## Mg2Hf2Ti (I4/mmm), (110) surface, 4.2 Å film
r2SCAN+SOC results
E_vac − EF: 3.59 eV

## ZrTi4 (I4/m), (100) surface, 13.1 Å film
optB88-vdW results
E_vac − EF: 2.99 eV

## Hf2Se (P6_3/mmc), (10-10) surface plane, film 11.8 angstroms in thickness
optB88-vdW results
E_vac − EF: 4.12 eV

## V2Ni3 (Cmcm), (110) surface plane, film 8.3 angstroms in thickness
LDA results
remark: doubtful
E_vac − EF: 3.80 eV